First-principles data

1. a single Cu adatom on Mo(110) with Zn in a quarter of its top layer: transition-state theory on PBEsol with r²SCAN+rVV10's prefactor (remark: not checked against measurements; the added element's arrangement is assumed) single-path hopping rate in the most favourable direction at 25 °C 120000 s⁻¹, single-path hopping rate in the most favourable direction at 100 °C 3.4e+06 s⁻¹, single-path hopping rate in the most favourable direction at 250 °C 1.5e+08 s⁻¹, single-path hopping rate in the most favourable direction at 400 °C 1.3e+09 s⁻¹
2. borophosphosilicate glass with three B and two P to 14 Si (modelled as Si28B6P4O75), one H2O molecule, at one cell's lowest site, centred 1.99 Å from the nearest atom of the undisturbed glass, closest contact H to O 1.54 Å, at rest: r²SCAN+rVV10 (remark: the glass is a bond-switching model) molecular Bader charge -0.01 e, maximum intramolecular bond length d_max 1.022 Å, max. glass-atom displacement 0.38 Å, glass-network distortion energy ΔE_dist 1.32 eV
3. silyl-transfer reaction Al(CH₃)₂Cl + SiHCl₃ → Al(SiCl₃)(CH₃)₂ + HCl in the gas phase: transition-state theory with Eckart tunneling on r²SCAN-D4//ωB97X-D3(BJ) (remark: not checked against measurements) common logarithm of the high-pressure limiting rate coefficient in cm³ molecule⁻¹ s⁻¹ at 100 °C -34.1, common logarithm of the high-pressure limiting rate coefficient in cm³ molecule⁻¹ s⁻¹ at 200 °C -30.0, common logarithm of the high-pressure limiting rate coefficient in cm³ molecule⁻¹ s⁻¹ at 300 °C -27.3, common logarithm of the high-pressure limiting rate coefficient in cm³ molecule⁻¹ s⁻¹ at 400 °C -25.4
4. gas-phase reaction IrCl(cod) → Ir(cod) + Cl, cod: 1,5-cyclooctadiene: r²SCAN-D4//PBE0-D3(BJ) (remark: not checked against measurements) bond dissociation enthalpy (BDE) at 298 K 458.4 kJ mol⁻¹
5. zincite (ZnO), v_{O} defect, ground-state configuration in each charge state: HSE06 (remark: not checked against measurements) relaxation volume in charge state 0 -7.8 Å³, slope of the defect formation energy versus biaxial strain in the (001) plane (tensile positive) for charge state 0 80 meV/%, strain coefficient of the formation energy for uniaxial stress along [100], tension positive, charge state q = 0 22 meV/%
6. gaseous PtI2, name: platinum diiodide: r²SCAN-D4//ωB97X-D3(BJ) (remark: not checked against measurements) EA_adiab 3.24 eV
7. alpha-Al2O3 [R-3c], Y on Al's site, charge +1, spin 1/2, about C1 symmetry, nucleus: Al with 6 O at 1.84 to 1.98 Å, 1.88 Å from the atom with the most spin: PBEsol on HSE06 geometries (remark: the isotropic part lacks core polarization) ²⁷Al isotropic hyperfine coupling constant -12.4 MHz, axial hyperfine coupling constant b of ²⁷Al with A∥ = a + 2b 0.52 MHz
8. trigonal SiO₂ [P3₁21], α-quartz type, relaxed shear deformation along [1̄21̄0] on (0001): PBEsol (remark: the structure may change to another form before the highest stress; the indices depend on the axes' setting, which may be turned 180° about c from the usual one; past the first instability in r2SCAN) shear force per unit deformed area at 18.4% shear strain 9.23 GPa, shear force per unit deformed area at 18.8% shear strain 9.55 GPa, shear force per unit deformed area at 19.2% shear strain 9.72 GPa, shear force per unit deformed area at 20.1% shear strain 10.3 GPa, shear force per unit deformed area at 21% shear strain 10.6 GPa, shear force per unit deformed area at 23.8% shear strain 11.6 GPa
9. H-terminated Si(100)-(2×1), one H per surface dimer atom, Si2Cl6 adsorbed, cell footprint 1.18 nm², gas pressure set to 10 Pa: transition-state theory on optB88-vdW//r²SCAN+rVV10 (remark: not checked against measurements) common logarithm of the fraction of sites occupied by the intact molecule at equilibrium at 250 °C, disregarding reactions -7.9
10. gas-phase oxidative addition Mo(CH2CHCH2)Cp(CO) + SiH4 → MoH(CH2CHCH2)(SiH3)Cp(CO): ωB97X-D3(BJ) Hirshfeld charge of Mo in the first reactant 0.43 e, Si–H bond length (reacting bond, second reactant) 1.48 Å, Si–H Mayer bond order in the second reactant (reacting bond) 0.96, Hirshfeld charge of the silicon atom in the second reactant 0.29 e
11. amorphous InGaZnO_x (In/Ga/Zn molar ratio 1/1/2), O atom (bonded to 2 In and 1 Zn; 3.18 Å from the defect) at interstitial H (charge -1; as a hydroxyl; nearest metals Zn at 2.4 Å, Zn at 2.4 Å, Zn at 2.5 Å, Ga at 2.8 Å and In at 3.0 Å): LAK on r²SCAN geometries (remark: such values missed their lab check; a learned potential made the glass; it may ionize in a larger cell; metals trap two of the electrons, and in HSE06 such forms are almost never as stable as charge +1) ¹⁷O QCC (C_Q) 4.91 MHz
12. tetragonal (P42/nmc) Hf₀.₅Zr₀.₅O₂ doped with Si on 3.12% of the cation sites, plus uncompensated vacancies on 1.56% of the O sites, stress-free, Zr₁₆Hf₁₅SiO₆₃ SQS supercell, one configuration: r²SCAN+rVV10 effective coordination number of O 3.2, mean bond length of oxygen atoms 2.111 Å
13. an isolated pair of neutral H and Ba atoms, lowest electronic state found, classical scattering by the repulsive part of the potential, by centre-of-mass energy: scalar-relativistic MP2 (remark: not checked against measurements) momentum-transfer cross section at 100 eV 1.42 Å², momentum-transfer cross section at 300 eV 0.632 Å²
14. clean Ru(0001) surface, reaction [C2H2O2]H* + RuO4 → [C2H2O2]ORuO2(OH)* at a full inhibitor layer of acetic acid (bound by AcOH → C2H3O2* + ½ H2; 7.6 per nm²), 1.57 nm² of surface per supercell: rev-vdW-DF2//r²SCAN+rVV10 (remark: not checked against measurements; from a constrained structure, not a true saddle; the adsorbed precursor is ionized, so this holds only at about one per cell) activation energy E_a referenced to the adsorbed state 1.34 eV
15. the reaction H2O* → OH* + H* on Cu(111): harmonic transition-state theory on rev-vdW-DF2 (remark: this method missed its lab check on barriers) log10 of the forward rate constant in s⁻¹ at 200 °C 1.3, log10 of the forward rate constant in s⁻¹ at 300 °C 3.2, log10 of the forward rate constant in s⁻¹ at 400 °C 4.6, log10 of the site-normalized backward rate constant in s⁻¹ at unit coverages, 300 °C 4.2, log10 of the reactive uptake coefficient per gas-surface collision at T = 300 °C -8.9
16. tetragonal CaAu₄Cd₂ [I4/mmm], at the r2SCAN equilibrium geometry: HSE06 average Fermi velocity 10.9 ×10⁵ m/s